Simulation summary

DFT-HSE06 gives a platinum interstitial defect in h-boron nitride (remark: a lower state may be missing; spin-orbit coupling matters here, and is left out; less sure for a partly filled d or f shell; a charge may not be stable; the host's gap may be too narrow; this method missed its lab check) a (2+/+) CTL above the VBM of 0.23 eV and a (2+/+) CTL below the CBM of 5.29 eV.